First-principles data

GaHg₂AgSe₂S₂ (space group Cm) was studied in HISS, where its conduction-band effective mass equals 0.15 m_e.

Zn₃CaMgO₅ (space group Imm2) was studied in HSE06, where its conduction-band effective mass equals 0.32 m_e.

Within r2SCAN, SnGaInSrO₆ (space group R3) is found to have a conduction-band effective mass of 0.25 m_e.

Within SCAN+rVV10, Ag₄OSe (space group P4mm) is found to have a conduction-band effective mass of 0.18 m_e.

Sn₂GeSe₃ (space group P3m1) was studied in r2SCAN, where its conduction-band effective mass equals 0.24 m_e.

ZnHg₃SnS₅ (space group R3m) was studied in r2SCAN, where its conduction-band effective mass equals 0.09 m_e.

AuCs₂H₅ (space group I4mm) was studied in PBEsol, where its conduction-band effective mass equals 0.75 m_e.

Within PBEsol, Zn₃MgSTe₃ (space group R3m) is found to have a conduction-band effective mass of 0.12 m_e.